With SevenNet-l3i5 (machine-learned potential), we obtain for AlZnSrSi2 (P3m1, No. 156) (remark: without LO-TO splitting) a highest optical phonon frequency at Γ of 299 cm⁻¹.
With MACE-MPA-0 (machine-learned potential), we obtain for Al4Cu (C2/m, No. 12) (remark: without LO-TO splitting) a highest optical phonon frequency at Γ of 287 cm⁻¹.
With PET-OMat-S (machine-learned potential), we obtain for ordered FeSe0.5Te0.5 (P-6m2, No. 187) (remark: without LO-TO splitting) a highest optical phonon frequency at Γ of 168 cm⁻¹.
With SevenNet-0 (machine-learned potential), we obtain for InZnScO4 (R3m, No. 160) (remark: without LO-TO splitting) a highest optical phonon frequency at Γ of 585 cm⁻¹.
Calculations on Pb3SSeTe (P3m1, No. 156) with PET-MAD-S 1.6 (machine-learned potential) (remark: without LO-TO splitting) yield a highest optical phonon frequency at Γ of 184 cm⁻¹.
With DFT (PBEsol), we obtain for Au3CuSn4 (P-3m1) (remark: without LO-TO splitting) a highest optical phonon frequency at Γ of 215 cm⁻¹.
Calculations on InBiPCl (R3m) with SevenNet-l3i5+D3(BJ) (machine-learned potential) (remark: without LO-TO splitting) yield a highest optical phonon frequency at Γ of 241 cm⁻¹.
Calculations on BiAgOTe (P4/nmm, No. 129) with SevenNet-l3i5 (machine-learned potential) (remark: without LO-TO splitting) yield a highest optical phonon frequency at Γ of 354 cm⁻¹.
With DFT (LDA), we obtain for InSbSeTe2 (R3m, No. 160) (remark: without LO-TO splitting) a highest optical phonon frequency at Γ of 177 cm⁻¹.
Calculations on WVN2 (Imm2, No. 44) with SevenNet-0 (machine-learned potential) (remark: without LO-TO splitting) yield a highest optical phonon frequency at Γ of 499 cm⁻¹.
With rev-vdW-DF2, we obtain for ordered W0.5Mo0.5Te2 (Pmma, No. 51) (remark: without LO-TO splitting) a highest optical phonon frequency at Γ of 276 cm⁻¹.
With DFT (PBE), we obtain for InScYN3 (Imm2, No. 44) (remark: without LO-TO splitting) a highest optical phonon frequency at Γ of 516 cm⁻¹.
Calculations on TaNbN2 (P-6m2) with DFT (PBEsol) (remark: without LO-TO splitting) yield a highest optical phonon frequency at Γ of 664 cm⁻¹.
Calculations on NiCoFe2 (Pmmm, No. 47) with DFT (PBE) (remark: without LO-TO splitting) yield a highest optical phonon frequency at Γ of 295 cm⁻¹.
With PET-OMat-S (machine-learned potential), we obtain for SnHgTi2 (Pmmm, No. 47) (remark: without LO-TO splitting) a highest optical phonon frequency at Γ of 223 cm⁻¹.
With DFT (PBE), we obtain for NiRuSi4 (P4/mmm, No. 123) (remark: without LO-TO splitting) a highest optical phonon frequency at Γ of 382 cm⁻¹.
Calculations on FePCl (Pmn21, No. 31) with DFT (PBE) (remark: without LO-TO splitting) yield a highest optical phonon frequency at Γ of 492 cm⁻¹.
Calculations on AlTiAs (Fdd2, No. 43) with PET-OMat-S (machine-learned potential) (remark: without LO-TO splitting) yield a highest optical phonon frequency at Γ of 360 cm⁻¹.
With PET-OMAD-S (machine-learned potential), we obtain for ordered PtGe0.5Si0.5 (Pmma, No. 51) (remark: without LO-TO splitting) a highest optical phonon frequency at Γ of 340 cm⁻¹.
Calculations on Si3GeSn2 (Imm2) with DFT (PBEsol) (remark: without LO-TO splitting) yield a highest optical phonon frequency at Γ of 426 cm⁻¹.
With DFT (PBEsol), we obtain for Al4Li5 (P-3m1, No. 164) (remark: without LO-TO splitting) a highest optical phonon frequency at Γ of 396 cm⁻¹.
With r2SCAN+rVV10, we obtain for ScInO3 (R-3) (remark: without LO-TO splitting) a highest optical phonon frequency at Γ of 638 cm⁻¹.
With DFT (PBEsol), we obtain for In4P2AsSb (Cm, No. 8) (remark: without LO-TO splitting) a highest optical phonon frequency at Γ of 303 cm⁻¹.
Calculations on Hf2N2ClBr (R3m) with PET-OMat-S+D3(BJ) (machine-learned potential) (remark: without LO-TO splitting) yield a highest optical phonon frequency at Γ of 619 cm⁻¹.